Within r2SCAN ΔSCF, a Hf atom (bonded to 4 O at 2.02 to 2.34 Å and 1 Ti at 2.87 Å; 2.6 Å into the monoclinic HfO2(001) from the electrode's outer plane) in a stack of MIM structure with a monoclinic HfO2(001) dielectric and TiN(111) electrodes (remark: atoms' shifts narrowly missed their lab check; one small model of the interface; a final state screened by an electron from the metal, up to 1 eV under the poorly screened one; the oxide's binding energies are probably too high) is found to have a Hf 4f XPS binding energy difference (solid vs. Fermi level minus gas-phase HfF4 vs. vacuum level) of -9.72 eV.